DFT results

Within DD-RSH-CAM, Ru on the In site (Ru_{In}) in tetragonal ordered In0.5Al0.5P (P-4m2, No. 115) is found to have a minimum Ru–P interatomic distance in charge state -2 of 2.38 Å and an off-centre displacement of the Ru atom at charge -2 of 0.01 Å.